{"formula": "Ir3PtSi4", "sg": "P4/mmm", "xc": "PBEsol", "lowest optical phonon at the zone centre (negative if imaginary) [cm⁻¹]": 13.63}
{"formula": "Cs2KMoBr3F3", "sg": "Fmm2", "xc": "HSE06", "remark": "doubtful: the cell and its end members may not have kept one structure", "energy of mixing from Cs2KMoBr6 and Cs2KMoF6 in the Fm-3m structure [meV/atom]": 48.85}
{"formula": "Pd5SnAs", "sg": "P4/mmm", "xc": "MS-PBEl", "volume [Å³/atom]": 16}
{"formula": "TaW3Se7Te", "sg": "P3m1", "xc": "MS1", "density of states within about 0.4 eV of the Fermi level [states/eV per atom]": 0.256}
{"formula": "AgGaSe2", "sg": "P3m1", "xc": "LDA", "formation energy [eV/atom]": -0.3, "experiment": "AgGaSe2 (I-42d): formation enthalpy = -239.4 kJ/mol (298 K, EMF)"}
{"formula": "Ta8Si3C", "sg": "P422", "xc": "MACE-MPA-0 (machine-learned potential)", "lowest optical phonon at the zone centre (negative if imaginary) [cm⁻¹]": -152.0}
{"formula": "NiPtCl6", "sg": "R-3", "xc": "BLYP", "volume [Å³/atom]": 22}
{"formula": "Mg2Zn3S5", "sg": "R3m", "case": "+1.12% shear strain between [1-100] and [11-20]", "xc": "r²SCAN", "energy relative to the unstrained cell [meV/atom]": 0.231, "shear stress [GPa]": 0.319}